DFT results

SiOCH model surface of methylated a-SiO2 (2.8 Si-CH3/nm², 1.4 OH/nm²), reaction O-H* + Ru(cymene)(chd) → O-Ru(chd)(cymene·H)* (Ru(cymene)(chd) = (1,3-cyclohexadiene)(p-cymene)ruthenium) at a full inhibitor layer of bis(dimethylamino)dimethylsilane (bound by SiMe2(NMe2)2 + H* → SiC4H12N* + C2H7N; 0.7 per nm²), 1.45 nm² cell, gas at 10 Pa by transition-state theory on r²SCAN+rVV10 (remark: not checked against measurements; an unconfirmed saddle; one patch of a glass that a learned potential made; the slab may have a lower form; with estimated vibrations) → log10 of the pre-exponential factor for the reaction from the adsorbed state in s⁻¹ at 250 °C 11.9, log10(k/s⁻¹) from the adsorbed state at 250 °C -5.0
pristine W(110), reaction HfCp(OMe)3 → Hf(C5H5)(OMe)2* + OMe* (HfCp(OMe)3 = (cyclopentadienyl)trimethoxohafnium), 1.13 nm² cell, gas at 10 Pa by transition-state theory on r²SCAN+rVV10 (remark: this method missed its lab check on sticking probabilities) → log10 of the pre-exponential factor for the reaction from the adsorbed state in s⁻¹ at 250 °C 13.1, log10(k/s⁻¹) from the adsorbed state at 250 °C 7.9